First-principles data

| crystal | symmetry | method | remark | result |
|---|---|---|---|---|
| LiSrBi | #129 | r2SCAN | - | directionally averaged hole effective mass (harmonic mean) 0.212 m_0 |
| Sn₂Pb₂SSe₃ | #160 | TASK | - | directionally averaged hole effective mass (harmonic mean) 0.135 m_0 |
| perovskite YGaO₃ | - | PBEsol | - | directionally averaged hole effective mass (harmonic mean) 1.140 m_0; modulus of rigidity (Hill average) 87.50 GPa; isotropic Young's modulus in the Voigt–Reuss–Hill (VRH) scheme 228.0 GPa; ν_VRH 0.303; polycrystalline longitudinal sound velocity 7.018 km/s; transverse sound velocity vt of the polycrystalline aggregate 3.732 km/s |
| Pb₂Ge₂S₃Se | #166 | r2SCAN | doubtful: the gap is so narrow that the bands may be inverted | directionally averaged hole effective mass (harmonic mean) 0.086 m_0 |
| Cs₃Rb₃H₃Br₂Cl | #8 | PBEsol | doubtful | directionally averaged hole effective mass (harmonic mean) 5.645 m_0 |
| AuBiW2O8 | P-1 | rVV10 | doubtful | directionally averaged hole effective mass (harmonic mean) 2.941 m_0 |
| ZrGe₂N₄ | #160 | AK13 | doubtful | directionally averaged hole effective mass (harmonic mean) 0.629 m_0 |
| Mg₂CdZnTe₄ | #121 | r2SCAN | - | directionally averaged hole effective mass (harmonic mean) 0.334 m_0 |
| HgMg3S4 | R3m | LDA | - | directionally averaged hole effective mass (harmonic mean) 0.418 m_0 |
| CsLiHfF6 | P312 | PBEsol | - | directionally averaged hole effective mass (harmonic mean) 2.358 m_0; modulus of rigidity (Hill average) 10.22 GPa; isotropic Young's modulus in the Voigt–Reuss–Hill (VRH) scheme 26.79 GPa; elastic modulus C11 41.56 GPa; elastic modulus C12 18.51 GPa |
| Sr2HfZrO6 | Pm | r2SCAN+rVV10 | doubtful | directionally averaged hole effective mass (harmonic mean) 3.215 m_0 |
| B₂GaAl₂N₅ | #119 | TM | - | directionally averaged hole effective mass (harmonic mean) 0.716 m_0 |